crystal, case, theory, energy relative to the P63mc (form 1) structure [meV/atom]
wurtzite zinc sulphide, starting from the wurtzite structure, PET-MAD-S 1.6 (machine-learned potential), 2.35